DFT results

HSE06 run on HfZrO4 in Pc, #7, La dopant on a Zr site adjacent to a Ti dopant on a Hf site, polar orthorhombic phase, Hf and Zr in alternate (001) planes, charge 0, spin 1/2, about C1 symmetry, nucleus: Hf with 7 O at 2.01 to 2.32 Å, 2.14 Å from the atom with the most spin (remark: a lower, rearranged state exists; the isotropic part lacks core polarization) finished: isotropic hyperfine coupling constant of ¹⁷⁷Hf = -3.42 MHz, ¹⁷⁷Hf anisotropic hyperfine parameter b (A∥ = a + 2b) = 2.31 MHz
r2SCAN run on Ni2Al3 in P-3m1, Cu migration by the vacancy mechanism, on Al's site, paired with a vacancy of Al, rich limits set by the pure elements or spontaneous vacancies, ignoring other compounds (remark: this method missed its lab check; diffusion in real samples may be far faster) finished: Ni-rich activation energy for diffusion via equilibrium vacancies = 3.20 eV, Al-rich activation energy for diffusion via equilibrium vacancies = 4.27 eV
PW6B95-D3(BJ)//ωB97X-D3(BJ) run on the product complex of the gas-phase protolysis Hf(N(CH3)2)3Cp + CH3OH → Hf(N(CH3)2)2(CH3O)Cp + HN(CH3)2, singlet (remark: not checked against measurements) finished: enthalpy relative to the separated reactants at 298 K = -107.7 kJ mol⁻¹
PBEsol on HSE06 geometries run on orthorhombic Hf0.5Zr0.5O2(100) on amorphous SiO2, interstitial H (charge +1; 1.0 Å into the amorphous SiO2 from the interface; nearest its centre are H at 0.0 Å, O at 1.0 Å and O at 2.1 Å) in a stack (remark: atoms' shifts narrowly missed their lab check; one small model of the interface; the alloy is an ordered stand-in) finished: initial-state O 1s core-level shift (CLS) in binding energy due to the defect for a single atom at 3.2 Å from its centre (highest in value of 3 inequivalent sites there) = 0.34 eV, defect-induced initial-state Si 2p core-level shift for one atom 3.3 Å from the defect center = 0.17 eV, defect-induced initial-state O 1s core-level shift for one atom 3.5 Å from the defect center = 0.17 eV
harmonic transition-state theory on r2SCAN+rVV10//rev-vdW-DF2 run on reaction CO* → C* + O* on Al/Cu-terminated θ-CuAl2(101) (remark: the same calculation in rev-vdW-DF2 missed its lab check on barriers) finished: decadic logarithm of the forward rate coefficient in s⁻¹ at 200 °C = 6.5, decadic logarithm of the forward rate coefficient in s⁻¹ at 300 °C = 7.6, decadic logarithm of the forward rate coefficient in s⁻¹ at 400 °C = 8.3, log10 of the reactive sticking probability at 300 °C = -2.6
DD-RSH-CAM run on rhombohedral BaTiO3, Li dopant on a Ti site finished: donor level (0/1+) above Ev = 1.63 eV, donor level (0/1+) below Ec = 3.56 eV
rev-vdW-DF2 run on bilayer of GaSe-type In2SeTe (Se-In-In-Te from the bottom) on GaSe-type In2SeTe (Te-In-In-Se from the bottom) midway between AbbA BaaB and AbbA CbbC stacking, stacking listed bottom to top, anions in uppercase (remark: not checked against measurements; sensitive to the choice of valence shells) finished: E_rel vs. AbbA BaaB stacking = 16.88 meV per unit cell, d_int (distance between the layers' facing atomic planes) = 3.090 angstrom
HSE06 run on near-interface N dangling-bond defect (N bonded to two Si) with additional F in Si3N4/Si(001), at a depth of 1.4 Å in amorphous Si3N4 from interface 2 (remark: one site in one model; the site was built around H, so may be tight; a lower structure may be missing; not checked against measurements) finished: passivation energy relative to F2 molecules (negative if exothermic) with the Fermi level at Si midgap = -0.88 eV, passivation energy with HF, releasing 1/2 H2 (negative if exothermic, Fermi level at Si midgap) = 2.02 eV
PBEsol run on alpha-quartz SiO2(10-10) carrying 7.6 vicinal silanols per square nanometre, band of the antisymmetric deformation of CH3 bonded to Si (6 modes per cell) at the reacting site after the step O-H* + SiMe3(NMe2) → O-SiMe3* + HNMe2, in-plane cell area of 1.3 nm² (remark: not checked against measurements; the product may have lower forms; rough, from few k-points) finished: integrated IR absorption intensity per cell, summed over both in-plane polarisations = 8.4 km/mol
r2SCAN molecular dynamics run on clean Mo(110) surface after addition of 1.2 H/nm², recoil ejection of Mo from the surface, 0 K, 0.84 nm² cell, one trajectory: Mo kicked outward along the normal with 7.981 eV, 10 Mo-Mo and 1 Mo-H bonds to the surface, 1.11 Å below the topmost atom finished: atomic-sphere magnetic moment of the Mo at t = 13.99 fs = 0.00 μB, atomic-sphere magnetic moment of the Mo at t = 27.19 fs = 2.23 μB, atomic-sphere magnetic moment of the Mo at t = 42.59 fs = 3.17 μB, atomic-sphere magnetic moment of the Mo at t = 60.19 fs = 3.79 μB, atomic-sphere magnetic moment of the Mo at t = 79.99 fs = 4.13 μB, atomic-sphere magnetic moment of the Mo at t = 106.39 fs = 4.33 μB
DD-PBE0 on HSE06 geometries run on InGaZnO4 in P2/m, #10, W dopant on an In site adjacent to a Zn monovacancy, Ga and Zn ordered in rows, charge 0, spin 1/2, on the In site with 6 O at a mean 2.19 Å, about C1 symmetry, nucleus: Ga with 5 O at 1.86 to 2.04 Å, 3.15 Å from the atom with the most spin (remark: sensitive to the k-mesh; the isotropic part lacks core polarization) finished: gallium-69 contact hyperfine constant = 165 MHz, dipolar hyperfine coupling T(⁶⁹Ga) (A∥ = A_iso + 2T) = 2.61 MHz
HSE06 at r2SCAN's lattice run on α-SnO, N dopant on an O site, charge -1, S4 but nearly D2d symmetry finished: interatomic distance d_N–Sn from the defect N, averaged over 4 adjacent Sn atoms = 2.165 angstrom
r2SCAN ΔSCF on r2SCAN+rVV10 geometries run on clean (10-10) surface of AlN, C atom (in C2H6N; bonded to 3 H and N; C-N 1.46 Å) of the adsorbed product of the step Ti(NMe2)4 → Ti(NMe2)3* + NMe2*, areal coverage of 1.08 per square nanometer (remark: not checked against measurements; the product may have lower forms) finished: shift of the C 1s binding energy relative to C bonded to 3 H and N in gaseous Ti(NMe2)4, mean over 8 alike atoms = -0.89 eV, initial-state part of the C 1s shift (relative to C bonded to 3 H and N in gaseous Ti(NMe2)4, a mean over 8 such atoms) = 0.25 eV, final-state (screening) part of the C 1s shift (relative to C bonded to 3 H and N in gaseous Ti(NMe2)4, a mean over 8 such atoms) = -1.14 eV
r2SCAN+rVV10 on rev-vdW-DF2 geometries run on bare (100) surface of TiC, ordered monolayer of the thiol C8H18S (R-SH → RS* + ½ H2, R = octyl), 1-molecule cell, 3.57 molecules/nm² (remark: this kind of calculation missed its lab check; such changes were mostly too negative) finished: WF shift vs. uncoated substrate = -1.89 eV
rev-vdW-DF2 run on NH3 adsorbed on the (0001) face of ruthenium after preadsorption of 1.9 C5H4CH3 groups per nm², in-plane cell area 1.59 nm² (remark: this method missed its lab check on clean surfaces; the clean surface's cell may differ in width) finished: change in adsorption energy relative to the clean surface (positive = weaker binding) = 0.34 eV
HSE06 (relaxed in HSE06) run on H_i in a-In-W-Zn-O (In:W:Zn = 3:1:2), realization no. 1 of the 155-atom cell, electron chemical potential at the CBM, atomic reference ½H2 (remark: a learned potential made the glass; the activation energy is too high, to judge by measurements on In-Ga-Zn oxides) finished: formation energy of the most stable site plus percolation barrier for migration, charge +1 = 0.61 eV